Computed values

PBE+D3 gives neutral interstitial Te in B8 MgTe (48-atom cell, Mg-rich growth conditions) (remark: doubtful: it includes the strain energy of another functional's geometry) an E$_{f}$ of 3.6 eV.

r2SCAN predicts that a neutral vacancy on the Ga sublattice (site 3 of 4) in a sheet of In$_{2}$Ga$_{4}$SeS$_{5}$ (36-atom simulation cell, with respect to the elemental phases) has an E$_{f}$ of 3.1 eV.

PBEsol gives a neutral vacancy on the Al sublattice in GaAlNAs in P3m1, #156 (36-atom simulation cell, with respect to the elemental phases) an E$_{f}$ of 0.7 eV.

PBEsol predicts that a neutral Y vacancy (site 1 of 2) in a sheet of Y2C2IBr (24-atom cell, from the pure elements) (remark: doubtful: it includes the strain energy of another functional's geometry) has an E$_{f}$ of 4.8 eV.

SevenNet-0 (machine-learned potential) gives neutral C at an interstitial site in monoclinic BaBiO$_{3}$ in C2/m, #12 (30-atom simulation cell, with respect to the elemental phases) an E$_{f}$ of 1.0 eV.

PET-OMAD-S (machine-learned potential) gives a neutral vacancy on the Nb sublattice in HfNbS$_{4}$ in P$\bar{3}$m1, #164 (24-atom simulation cell, with respect to the elemental phases) (remark: doubtful: it includes the strain energy of another functional's geometry) an E$_{f}$ of 5.0 eV.

PET-OMat-S (machine-learned potential) predicts that a neutral vacancy on the Sc sublattice (site 1 of 2) in Sc$_{4}$AlN$_{5}$ in C2/m, #12 (30-atom simulation cell, with respect to the elemental phases) has an E$_{f}$ of 8.9 eV.

PET-OMAD-S (machine-learned potential) gives a neutral vacancy on the P sublattice in Mg$_{2}$Ni$_{3}$P in R$\bar{3}$m, #166 (24-atom simulation cell, with respect to the elemental phases) an E$_{f}$ of 3.1 eV.

PBE+D3(BJ) gives a neutral As-on-Nb antisite defect in NbAs$_{2}$ in I4/mmm, #139 (27-atom cell, Nb-rich growth conditions) an E$_{f}$ of 4.3 eV.

rSCAN predicts that a neutral vacancy on the Zn sublattice (site 1 of 5) in Zn$_{5}$Se$_{2}$Te$_{3}$ in Cm, #8 (30-atom simulation cell, with respect to the elemental phases) (remark: doubtful: it includes the strain energy of another functional's geometry) has an E$_{f}$ of 2.9 eV.

r2SCAN predicts that a neutral vacancy on the Se sublattice (site 5 of 6) in MgCd$_{4}$ZnSe$_{6}$ in Cm, #8 (36-atom simulation cell, with respect to the elemental phases) has an E$_{f}$ of 2.8 eV.

PBE+D3(BJ) predicts that neutral Li at an interstitial site in Sb$_{2}$Te$_{3}$ in R$\bar{3}$m, #166 (35-atom cell, Sb-rich growth conditions) (remark: doubtful) has an E$_{f}$ of -0.8 eV.

r2SCAN predicts that a neutral Hf-on-Ge antisite defect (site 1 of 2) in HfZrGe$_{2}$O$_{8}$ in C2, #5 (24-atom simulation cell, with respect to the elemental phases) (remark: doubtful) has an E$_{f}$ of -5.4 eV.

rev-vdW-DF2 gives a neutral vacancy on the O sublattice in litharge (PbO) (-1.5% biaxial (001) strain, 32-atom supercell, O-rich conditions) an E$_{f}$ of 3.6 eV.

PBEsol predicts that a neutral vacancy on the Si sublattice in Ti$_{2}$Pt$_{2}$GeSi in R3m, #160 (24-atom simulation cell, with respect to the elemental phases) has an E$_{f}$ of 4.3 eV.

r2SCAN gives a neutral Si vacancy (site 2 of 2) in Pd2Si in P31m (27-atom cell, Si-rich) (remark: doubtful: it includes the strain energy of another functional's geometry) an E$_{f}$ of 2.5 eV.